crystal  system  functional  remark  energy to detach one atom as an isolated adatom [eV]
Ni_6 cluster on the clean GaN(101̄0) surface  lowest-lying isomer found, unreacted with the support  r²SCAN+rVV10  this method missed its lab check; the program warned about an electronic state; the flat form isn't level  1.30